crystal & case & functional & remark & result \\
\hline
non-crystalline In–Ga–Zn oxide with [In]:[Ga]:[Zn] = 3:2:1 & O atom (bonded to 2 In and 2 Ga; 2.49 Å from the defect) at an O vacancy holding one H (charge +1; as H on metal; the missing O was bonded to 1 In, 1 Ga and 1 Zn; nearest metals Ga at 1.8 Å, In at 2.1 Å, Zn at 2.3 Å, Ga at 3.1 Å and In at 3.7 Å) & r2SCAN & such values missed their lab check; a learned potential made the glass; the sign means little, as η is near 1 & nuclear quadrupole coupling constant C_Q of ¹⁷O -2.68 MHz; asymmetry η$_Q$ of the quadrupole coupling tensor 0.99 \\
amorphous In-Ga-Zn oxide (In:Ga:Zn = 1:4:1) & O atom (of a hydroxyl; neighbours Ga at 1.88 Å (which has 4 O), In at 2.10 Å (6 O); H at 0.974 Å; 0.97 Å from the defect) at interstitial H (charge -1; as a hydroxyl; nearest metals Ga at 2.5 Å, Ga at 2.6 Å, In at 2.8 Å, Ga at 2.8 Å and Ga at 3.6 Å) & LAK on r²SCAN geometries & such values missed their lab check; a learned potential made the glass; metals trap two of the electrons, and in HSE06 such forms are almost never as stable as charge +1; the sign means little, as η is near 1 & nuclear quadrupole coupling constant C_Q of ¹⁷O -6.52 MHz; asymmetry η$_Q$ of the quadrupole coupling tensor 0.97 \\
amorphous In-Ga-Zn oxide (In:Ga:Zn = 1:3:6) & O atom (bonded to 2 In and 1 Ga; 3.42 Å from the defect) at an O vacancy (charge +2; the missing O was bonded to 2 Ga and 1 Zn; nearest metals Ga at 2.0 Å, Zn at 2.5 Å, Zn at 3.1 Å, Ga at 3.2 Å and Zn at 3.4 Å) & LAK on r²SCAN geometries & such values missed their lab check; a learned potential made the glass; includes a lasting rearrangement of the glass & nuclear quadrupole coupling constant C_Q of ¹⁷O 2.89 MHz \\
amorphous In-Ga mixed oxide with a molar In-to-Ga ratio of 2:1 & O atom (bonded to 4 In; 3.00 Å from the defect) at interstitial H (charge -1; as H on metal; nearest metals Ga at 1.5 Å, In at 2.5 Å, Ga at 2.6 Å, Ga at 3.1 Å and In at 3.4 Å) & LAK on r²SCAN geometries & such values missed their lab check; a learned potential made the glass; usually not the lowest form at this charge; includes a lasting rearrangement of the glass & nuclear quadrupole coupling constant C_Q of ¹⁷O 2.88 MHz \\
amorphous In-Ga mixed oxide with a molar In-to-Ga ratio of 1:5 & O atom (bonded to 1 In and 2 Ga; 3.54 Å from the defect) at interstitial H (charge +1; as a hydroxyl; nearest metals Ga at 2.4 Å, Ga at 2.6 Å, Ga at 2.9 Å, Ga at 2.9 Å and In at 3.1 Å) & LAK on r²SCAN geometries & such values missed their lab check; a learned potential made the glass; includes a lasting rearrangement of the glass & nuclear quadrupole coupling constant C_Q of ¹⁷O 2.04 MHz \\
amorphous In-Ga mixed oxide with a molar In-to-Ga ratio of 1:2 & O atom (bonded to 1 In and 3 Ga; 2.68 Å from the defect) at interstitial H (charge -1; as a hydroxyl; nearest metals Ga at 2.4 Å, Ga at 2.4 Å, Ga at 2.5 Å, Ga at 2.7 Å and In at 2.9 Å) & r2SCAN & such values missed their lab check; a learned potential made the glass; metals trap two of the electrons, and in HSE06 such forms are almost never as stable as charge +1; includes a lasting rearrangement of the glass & nuclear quadrupole coupling constant C_Q of ¹⁷O -1.78 MHz; asymmetry η$_Q$ of the quadrupole coupling tensor 0.84 \\
amorphous In2O3 & O atom (neighbours In at 2.08 Å (which has 5 O), In at 2.13 Å (5 O), In at 2.15 Å (6 O), In at 2.46 Å (6 O); 3.92 Å from the defect) at interstitial H (charge -1; as H on metal; nearest metals In at 2.1 Å, In at 2.2 Å, In at 2.4 Å, In at 2.5 Å and In at 3.2 Å) & HSE06 on r²SCAN geometries & such values missed their lab check; a learned potential made the glass; usually not the lowest form at this charge; includes a lasting rearrangement of the glass & nuclear quadrupole coupling constant C_Q of ¹⁷O 3.36 MHz; asymmetry η$_Q$ of the quadrupole coupling tensor 0.50 \\
amorphous In-Zn mixed oxide with a molar In-to-Zn ratio of 1:5 & O atom (bonded to 3 In and 1 Zn; 2.95 Å from the defect) at an O vacancy holding two H (charge +2; as one H on metal and a hydroxyl; the missing O was bonded to 2 In and 2 Zn; nearest metals Zn at 1.8 Å, In at 2.4 Å, In at 2.4 Å, Zn at 2.8 Å and Zn at 3.6 Å) & HSE06 on r²SCAN geometries & such values missed their lab check; a learned potential made the glass & nuclear quadrupole coupling constant C_Q of ¹⁷O 2.59 MHz \\